Simulation summary

crystal	space group	theory	result
Nb₂Ti₃CN₄	P3̄m1, trigonal	r2SCAN meta-GGA	logarithmic mean energy of the phonons that couple in r2SCAN 31.5 meV; London penetration depth without defects in r2SCAN 65 nm; coherence length without defects in r2SCAN 135 nm; spread of the superconducting gap over the Fermi surface in r2SCAN 55 %; product of λ and the phonons' mean square energy in r2SCAN 817 meV²
BiSn₅Rh₆	P6̄, hexagonal	r2SCAN meta-GGA	logarithmic mean energy of the phonons that couple in r2SCAN 12.6 meV; product of λ and the phonons' mean square energy in r2SCAN 57 meV²